PbGe7 [Pmm2, no. 25]
functional: PBEsol+D3(BJ)
formation energy: 0.13 eV per atom

AlB2N3 [P63/mmc, no. 194]
functional: DFT-LDA
remark: doubtful: it includes the strain energy of another functional's geometry
formation energy: -0.66 eV per atom